{"compound": "Na3POS3", "space_group": "Cmc21", "system": "(110) surface, NaS-terminated, with NaS and PO beneath, from the bulk band edges", "method": "r²SCAN", "ionization potential [eV]": 5.67}